DFT results

Within r2SCAN + transition-state theory with a kT/h prefactor, an O vacancy near the Al$_2$O$_3$/4H-SiC(0001) interface (2.9 Å into the amorphous Al2O3 from interface 1, the Si face, (0001), of 4H-SiC against Al2O3, total charge +1, reaction: H in the O vacancy → the vacancy + H on a nearby anion) (remark: one path at one site in one model; not checked against measurements) is found to have a log10 of the forward rate constant (s⁻¹) from the ZPE-corrected barrier at 125 °C of -14.7, a log10 of the forward rate constant (s⁻¹) from the ZPE-corrected barrier at 400 °C of -3.2, a log10(k$_{rev}$/s⁻¹) with zero-point energy correction at 125 °C of 1.8 and a log10(k$_{rev}$/s⁻¹) with zero-point energy correction at 400 °C of 6.6. Within r2SCAN + transition-state theory with a kT/h prefactor, a Si3≡Si• dangling bond near the Al$_2$O$_3$/Si(001) interface (0.5 Å into the Si from interface 2, the lower (001) face of Si against Al2O3, total charge 0, reaction: Si-H → H in one of that atom's back bonds) (remark: one path at one site in one model; the same calculation in HSE06 missed its lab check) is found to have a log10 of the forward rate constant (s⁻¹) from the ZPE-corrected barrier at 125 °C of -6.8, a log10 of the forward rate constant (s⁻¹) from the ZPE-corrected barrier at 400 °C of 1.5, a log10(k$_{rev}$/s⁻¹) with zero-point energy correction at 125 °C of 9.8 and a log10(k$_{rev}$/s⁻¹) with zero-point energy correction at 400 °C of 11.3.